Calculated properties

Within a calculation of effective masses (r²SCAN on HSE06's structure, without spin-orbit coupling), AlNbO₄ (Cmmm) is found to have a splitting between the top two valence bands at the VBM of 0.50 eV.
Within a calculation of effective masses (r²SCAN on HSE06's structure, without spin-orbit coupling), Mg₃MoO₆ (R-3) is found to have a splitting between the top two valence bands at the VBM of 0.31 eV.
Within a calculation of effective masses (r²SCAN on HSE06's structure, without spin-orbit coupling), Hf₃SnO₈ (P2) is found to have a splitting between the top two valence bands at the VBM of 0.08 eV.